Relaxed structures from a DFT study of SiBrCl adsorbed on Mo/Si-terminated tetragonal MoSi2(110)

They can include metastable forms and reference structures, such as a clean host or a free molecule. Learned potentials proposed many of the starting structures, and made any amorphous part.

A slab (BrClMo28Si57), relaxed in rev-vdW-DF2 with the first 42 atoms held:
87
Lattice="12.0174 0 0 -6.0044 10.4182 0 0 0 25" pbc="T T F"
Si 10.746 0.245 6
Mo 8.155 0.744 6
Si 5.564 1.243 6
Si 3.021 1.733 6
Mo 0.43 2.232 6
Si 9.857 2.732 6
Si 7.314 3.222 6
Mo 4.723 3.721 6
Si 2.132 4.22 6
Si -0.411 4.71 6
Mo -3.002 5.209 6
Si 6.424 5.708 6
Si 3.881 6.198 6
Mo 1.29 6.697 6
Si -1.301 7.197 6
Si -3.844 7.686 6
Mo 5.583 8.186 6
Si 2.992 8.685 6
Si 0.449 9.175 6
Mo -2.142 9.674 6
Si -4.733 10.173 6
Mo 0 0 8.274
Si 9.426 0.499 8.274
Si 6.884 0.989 8.274
Mo 4.293 1.488 8.274
Si 1.702 1.988 8.274
Si -0.841 2.477 8.274
Mo 8.585 2.977 8.274
Si 5.994 3.476 8.274
Si 3.451 3.966 8.274
Mo 0.86 4.465 8.274
Si -1.731 4.964 8.274
Si 7.744 5.454 8.274
Mo 5.153 5.953 8.274
Si 2.562 6.452 8.274
Si 0.019 6.942 8.274
Mo -2.572 7.441 8.274
Si 6.854 7.941 8.274
Si 4.312 8.431 8.274
Mo 1.721 8.93 8.274
Si -0.871 9.429 8.274
Si -3.413 9.919 8.274
Mo 8.152 0.752 10.509
Mo 0.421 2.226 10.52
Mo 4.724 3.726 10.502
Mo 9.015 5.199 10.499
Mo 1.296 6.695 10.509
Mo 5.584 8.194 10.519
Si 3.008 8.68 10.549
Si 0.47 9.169 10.539
Si -4.758 10.177 10.543
Si 10.724 0.252 10.566
Si 5.563 1.25 10.601
Si 3.027 1.741 10.592
Si 9.855 2.737 10.562
Si 7.307 3.223 10.563
Si 2.137 4.218 10.56
Si -0.414 4.716 10.559
Si 6.431 5.706 10.558
Si 3.882 6.193 10.561
Si -1.302 7.19 10.603
Si -3.839 7.678 10.598
Mo -2.141 9.673 10.597
Mo 8.587 3.002 12.71
Mo 0.861 4.462 12.705
Mo 5.156 5.936 12.702
Mo 1.774 8.921 12.693
Mo 11.975 0.013 12.784
Si 9.38 0.516 12.81
Mo 4.286 1.482 12.782
Si 1.663 2.036 12.826
Si -0.831 2.52 12.801
Si 5.965 3.458 12.804
Si 3.476 3.948 12.808
Si -1.745 4.994 12.807
Si 7.769 5.47 12.801
Si 2.553 6.45 12.818
Si 0.077 6.933 12.84
Mo -2.58 7.436 12.791
Si 6.808 7.91 12.837
Si 4.342 8.388 12.818
Si -0.668 9.419 12.822
Si -3.584 9.988 12.794
Si 6.945 0.997 12.863
Si -2.166 9.553 14.514
Br 0.177 0.001 15.35
Cl -1.948 9.656 16.567

A slab (BrClMo28Si57), relaxed in rev-vdW-DF2 with the first 42 atoms held:
87
Lattice="12.0174 0 0 -6.0044 10.4182 0 0 0 25" pbc="T T F"
Si 10.746 0.245 6
Mo 8.155 0.744 6
Si 5.564 1.243 6
Si 3.021 1.733 6
Mo 0.43 2.232 6
Si 9.857 2.732 6
Si 7.314 3.222 6
Mo 4.723 3.721 6
Si 2.132 4.22 6
Si -0.411 4.71 6
Mo -3.002 5.209 6
Si 6.424 5.708 6
Si 3.881 6.198 6
Mo 1.29 6.697 6
Si -1.301 7.197 6
Si -3.844 7.686 6
Mo 5.583 8.186 6
Si 2.992 8.685 6
Si 0.449 9.175 6
Mo -2.142 9.674 6
Si -4.733 10.173 6
Mo 0 0 8.274
Si 9.426 0.499 8.274
Si 6.884 0.989 8.274
Mo 4.293 1.488 8.274
Si 1.702 1.988 8.274
Si -0.841 2.477 8.274
Mo 8.585 2.977 8.274
Si 5.994 3.476 8.274
Si 3.451 3.966 8.274
Mo 0.86 4.465 8.274
Si -1.731 4.964 8.274
Si 7.744 5.454 8.274
Mo 5.153 5.953 8.274
Si 2.562 6.452 8.274
Si 0.019 6.942 8.274
Mo -2.572 7.441 8.274
Si 6.854 7.941 8.274
Si 4.312 8.431 8.274
Mo 1.721 8.93 8.274
Si -0.871 9.429 8.274
Si -3.413 9.919 8.274
Mo 8.155 0.734 10.499
Mo 0.436 2.231 10.509
Mo 4.724 3.73 10.519
Si 2.148 4.216 10.549
Si -0.391 4.704 10.539
Si 6.4 5.713 10.543
Mo 1.288 6.706 10.509
Mo 5.575 8.18 10.52
Mo -2.14 9.68 10.502
Si 10.743 0.252 10.559
Si 5.571 1.242 10.558
Si 3.021 1.729 10.561
Si 9.855 2.726 10.604
Si 7.318 3.214 10.598
Mo -3.001 5.209 10.597
Si 3.86 6.206 10.565
Si -1.301 7.203 10.6
Si -3.837 7.695 10.592
Si 2.991 8.691 10.562
Si 0.442 9.177 10.563
Si -4.728 10.172 10.559
Mo 4.295 1.472 12.702
Mo 0.912 4.458 12.693
Mo 1.723 8.955 12.71
Mo -6.003 10.415 12.704
Si 9.412 0.529 12.807
Si 6.908 1.004 12.801
Si 1.693 1.986 12.818
Si -0.783 2.469 12.84
Mo 8.577 2.97 12.793
Si 5.948 3.447 12.837
Si 3.483 3.925 12.82
Si -1.53 4.958 12.822
Si 7.575 5.529 12.794
Mo 5.112 5.966 12.784
Si 2.515 6.469 12.81
Mo -2.578 7.436 12.781
Si 6.816 7.991 12.826
Si 4.322 8.475 12.799
Si -0.898 9.413 12.803
Si -3.388 9.902 12.807
Si 0.079 6.951 12.863
Si 8.988 5.075 14.516
Br 5.346 5.954 15.348
Cl -2.794 5.205 16.566

A slab (BrClMo28Si57), relaxed in rev-vdW-DF2 with the first 42 atoms held:
87
Lattice="12.0174 0 0 -6.0044 10.4182 0 0 0 25" pbc="T T F"
Si 10.746 0.245 6
Mo 8.155 0.744 6
Si 5.564 1.243 6
Si 3.021 1.733 6
Mo 0.43 2.232 6
Si 9.857 2.732 6
Si 7.314 3.222 6
Mo 4.723 3.721 6
Si 2.132 4.22 6
Si -0.411 4.71 6
Mo -3.002 5.209 6
Si 6.424 5.708 6
Si 3.881 6.198 6
Mo 1.29 6.697 6
Si -1.301 7.197 6
Si -3.844 7.686 6
Mo 5.583 8.186 6
Si 2.992 8.685 6
Si 0.449 9.175 6
Mo -2.142 9.674 6
Si -4.733 10.173 6
Mo 0 0 8.274
Si 9.426 0.499 8.274
Si 6.884 0.989 8.274
Mo 4.293 1.488 8.274
Si 1.702 1.988 8.274
Si -0.841 2.477 8.274
Mo 8.585 2.977 8.274
Si 5.994 3.476 8.274
Si 3.451 3.966 8.274
Mo 0.86 4.465 8.274
Si -1.731 4.964 8.274
Si 7.744 5.454 8.274
Mo 5.153 5.953 8.274
Si 2.562 6.452 8.274
Si 0.019 6.942 8.274
Mo -2.572 7.441 8.274
Si 6.854 7.941 8.274
Si 4.312 8.431 8.274
Mo 1.721 8.93 8.274
Si -0.871 9.429 8.274
Si -3.413 9.919 8.274
Mo 8.152 0.742 10.51
Mo 0.431 2.24 10.501
Mo 4.724 3.727 10.517
Mo -2.994 5.22 10.522
Mo 1.29 6.695 10.51
Mo -2.146 9.656 10.52
Si 10.745 0.25 10.583
Si 5.564 1.244 10.555
Si 3.016 1.734 10.554
Si 9.859 2.727 10.559
Si 7.31 3.221 10.563
Si 2.139 4.22 10.564
Si -0.41 4.706 10.558
Si 6.423 5.703 10.583
Si 3.876 6.197 10.596
Si -1.288 7.192 10.575
Si -3.83 7.681 10.569
Mo 5.58 8.171 10.592
Si 2.983 8.684 10.562
Si 0.439 9.178 10.553
Si -4.733 10.18 10.576
Mo 0.015 0.044 12.74
Mo 4.291 1.493 12.696
Mo 8.584 2.98 12.708
Mo 0.857 4.455 12.708
Mo 1.682 8.935 12.703
Si 9.388 0.514 12.83
Si 6.893 0.987 12.812
Si 1.687 2.004 12.803
Si -0.823 2.48 12.803
Si 5.964 3.457 12.812
Si 3.472 3.945 12.812
Si -1.739 4.922 12.801
Si 7.776 5.409 12.801
Mo 5.16 5.941 12.813
Si 2.505 6.456 12.84
Si 0.06 6.936 12.811
Mo -2.55 7.426 12.815
Si 6.948 7.941 12.836
Si -0.888 9.464 12.81
Si -3.385 9.966 12.813
Si 4.186 8.491 12.893
Si 5.579 8.128 14.716
Cl 5.178 5.941 15.35
Br -2.738 7.42 15.367

A slab (BrClMo28Si57), relaxed in rev-vdW-DF2 with the first 42 atoms held:
87
Lattice="12.0174 0 0 -6.0044 10.4182 0 0 0 25" pbc="T T F"
Si 10.746 0.245 6
Mo 8.155 0.744 6
Si 5.564 1.243 6
Si 3.021 1.733 6
Mo 0.43 2.232 6
Si 9.857 2.732 6
Si 7.314 3.222 6
Mo 4.723 3.721 6
Si 2.132 4.22 6
Si -0.411 4.71 6
Mo -3.002 5.209 6
Si 6.424 5.708 6
Si 3.881 6.198 6
Mo 1.29 6.697 6
Si -1.301 7.197 6
Si -3.844 7.686 6
Mo 5.583 8.186 6
Si 2.992 8.685 6
Si 0.449 9.175 6
Mo -2.142 9.674 6
Si -4.733 10.173 6
Mo 0 0 8.274
Si 9.426 0.499 8.274
Si 6.884 0.989 8.274
Mo 4.293 1.488 8.274
Si 1.702 1.988 8.274
Si -0.841 2.477 8.274
Mo 8.585 2.977 8.274
Si 5.994 3.476 8.274
Si 3.451 3.966 8.274
Mo 0.86 4.465 8.274
Si -1.731 4.964 8.274
Si 7.744 5.454 8.274
Mo 5.153 5.953 8.274
Si 2.562 6.452 8.274
Si 0.019 6.942 8.274
Mo -2.572 7.441 8.274
Si 6.854 7.941 8.274
Si 4.312 8.431 8.274
Mo 1.721 8.93 8.274
Si -0.871 9.429 8.274
Si -3.413 9.919 8.274
Mo 8.152 0.728 10.495
Mo 0.432 2.228 10.51
Mo 4.725 3.72 10.508
Mo 1.292 6.7 10.509
Mo 5.579 8.191 10.509
Mo -2.142 9.675 10.511
Si 10.743 0.247 10.56
Si 5.57 1.244 10.556
Si 3.021 1.734 10.559
Si 9.855 2.72 10.587
Si 7.311 3.211 10.589
Si 2.145 4.215 10.556
Si -0.396 4.706 10.553
Mo -3 5.223 10.625
Si 6.409 5.714 10.553
Si 3.869 6.203 10.555
Si -1.29 7.204 10.591
Si -3.851 7.699 10.589
Si 2.992 8.686 10.562
Si 0.443 9.174 10.565
Si -4.731 10.172 10.565
Mo -0.001 0 12.716
Mo 4.294 1.483 12.704
Mo 8.575 2.923 12.746
Mo 0.901 4.45 12.702
Mo 5.111 5.97 12.702
Mo 1.722 8.941 12.714
Si 9.409 0.504 12.789
Si 6.902 0.986 12.789
Si 1.689 1.982 12.805
Si -0.799 2.46 12.835
Si 5.945 3.473 12.844
Si 3.483 3.963 12.818
Si 2.53 6.455 12.82
Si 0.079 6.939 12.834
Mo -2.563 7.491 12.778
Si 6.799 7.955 12.827
Si 4.324 8.437 12.805
Si -0.897 9.449 12.806
Si -3.385 9.932 12.804
Si -1.579 4.912 12.867
Si 7.582 5.46 12.867
Si -3.003 5.213 14.616
Br -2.582 7.398 15.547
Cl 8.802 4.088 16.37

A slab (BrClMo28Si57), relaxed in rev-vdW-DF2 with the first 42 atoms held:
87
Lattice="12.0174 0 0 -6.0044 10.4182 0 0 0 25" pbc="T T F"
Si 10.746 0.245 6
Mo 8.155 0.744 6
Si 5.564 1.243 6
Si 3.021 1.733 6
Mo 0.43 2.232 6
Si 9.857 2.732 6
Si 7.314 3.222 6
Mo 4.723 3.721 6
Si 2.132 4.22 6
Si -0.411 4.71 6
Mo -3.002 5.209 6
Si 6.424 5.708 6
Si 3.881 6.198 6
Mo 1.29 6.697 6
Si -1.301 7.197 6
Si -3.844 7.686 6
Mo 5.583 8.186 6
Si 2.992 8.685 6
Si 0.449 9.175 6
Mo -2.142 9.674 6
Si -4.733 10.173 6
Mo 0 0 8.274
Si 9.426 0.499 8.274
Si 6.884 0.989 8.274
Mo 4.293 1.488 8.274
Si 1.702 1.988 8.274
Si -0.841 2.477 8.274
Mo 8.585 2.977 8.274
Si 5.994 3.476 8.274
Si 3.451 3.966 8.274
Mo 0.86 4.465 8.274
Si -1.731 4.964 8.274
Si 7.744 5.454 8.274
Mo 5.153 5.953 8.274
Si 2.562 6.452 8.274
Si 0.019 6.942 8.274
Mo -2.572 7.441 8.274
Si 6.854 7.941 8.274
Si 4.312 8.431 8.274
Mo 1.721 8.93 8.274
Si -0.871 9.429 8.274
Si -3.413 9.919 8.274
Mo 8.157 0.746 10.515
Mo 0.421 2.236 10.508
Mo 4.719 3.716 10.517
Mo -3.004 5.22 10.521
Mo 1.293 6.695 10.514
Mo 5.584 8.183 10.508
Si -4.748 10.179 10.538
Si 10.735 0.247 10.563
Si 5.565 1.244 10.605
Si 3.011 1.742 10.566
Si 9.856 2.738 10.563
Si 7.306 3.223 10.566
Si 2.13 4.221 10.57
Si -0.419 4.712 10.57
Si 6.425 5.705 10.566
Si 3.881 6.193 10.567
Si -1.299 7.19 10.585
Si -3.847 7.683 10.583
Si 3.01 8.679 10.559
Si 0.47 9.181 10.553
Mo -2.131 9.677 10.565
Mo 12.007 0.008 12.703
Mo 8.585 2.987 12.71
Mo 0.859 4.467 12.72
Mo 5.146 5.933 12.718
Mo 1.757 8.927 12.703
Si -3.495 9.963 12.742
Si 9.401 0.508 12.828
Mo 4.25 1.496 12.804
Si 1.644 2 12.835
Si -0.829 2.479 12.817
Si 5.968 3.461 12.831
Si 3.463 3.949 12.817
Si -1.773 4.969 12.829
Si 7.756 5.437 12.814
Si 2.553 6.458 12.821
Si 0.075 6.903 12.842
Mo -2.604 7.448 12.785
Si 6.805 7.934 12.818
Si 4.357 8.418 12.826
Si -0.747 9.278 12.811
Si 6.932 0.994 12.86
Si -1.478 10.351 14.756
Br -2.677 8.301 15.435
Cl 5.835 0.086 16.387
